With r²SCAN, we obtain for Cs3V5O14 [No. 157] a ⟨q_Bader⟩(Cs) of 0.91 e, a ⟨q_Bader⟩(V) of 2.29 e and a ⟨q_Bader⟩(O) of -1.01 e.
With r²SCAN, we obtain for tetragonal AgTaO3 a ⟨q_Bader⟩(Ag) of 0.72 e, a ⟨q_Bader⟩(Ta) of 3.06 e and a ⟨q_Bader⟩(O) of -1.26 e.
Calculations on Ta4SiC2 [No. 63] with r²SCAN yield a ⟨q_Bader⟩(Ta) of 1.34 e, a ⟨q_Bader⟩(Si) of -1.35 e and a ⟨q_Bader⟩(C) of -2.01 e.
With r²SCAN, we obtain for AgZn5 [No. 38] a ⟨q_Bader⟩(Ag) of -0.32 e and a ⟨q_Bader⟩(Zn) of 0.06 e.
With r²SCAN, we obtain for LaFe2Si2 [No. 139] a ⟨q_Bader⟩(La) of 1.49 e, a ⟨q_Bader⟩(Fe) of -0.03 e and a ⟨q_Bader⟩(Si) of -0.72 e.
Calculations on Mg2Pd8Zn [No. 123] with r²SCAN yield a ⟨q_Bader⟩(Mg) of 1.62 e, a ⟨q_Bader⟩(Pd) of -0.46 e and a ⟨q_Bader⟩(Zn) of 0.48 e.
Calculations on K2MnBr4Cl2 [I4/mmm] with r2SCAN+U+rVV10 yield a ⟨q_Bader⟩(K) of 0.88 e, a ⟨q_Bader⟩(Mn) of 1.51 e, a ⟨q_Bader⟩(Br) of -0.52 e and a ⟨q_Bader⟩(Cl) of -0.60 e.
With r2SCAN+rVV10, we obtain for RbCaInCl4 [No. 107] a ⟨q_Bader⟩(Rb) of 0.88 e, a ⟨q_Bader⟩(Ca) of 1.58 e, a ⟨q_Bader⟩(In) of 0.81 e and a ⟨q_Bader⟩(Cl) of -0.82 e.
With r²SCAN, we obtain for Y5Rh4Au [No. 123] a ⟨q_Bader⟩(Y) of 1.63 e, a ⟨q_Bader⟩(Rh) of -1.67 e and a ⟨q_Bader⟩(Au) of -1.49 e.
With r²SCAN, we obtain for InCrO4F [No. 12] a ⟨q_Bader⟩(In) of 2.15 e, a ⟨q_Bader⟩(Cr) of 2.25 e, a ⟨q_Bader⟩(O) of -0.92 e and a ⟨q_Bader⟩(F) of -0.74 e.
With r²SCAN, we obtain for MgCo4B4 [No. 137] a ⟨q_Bader⟩(Mg) of 1.69 e, a ⟨q_Bader⟩(Co) of -0.07 e and a ⟨q_Bader⟩(B) of -0.36 e.
With r²SCAN, we obtain for SrIn6Sn2 [P4/mmm] a ⟨q_Bader⟩(Sr) of 1.39 e, a ⟨q_Bader⟩(In) of 0.03 e and a ⟨q_Bader⟩(Sn) of -0.78 e.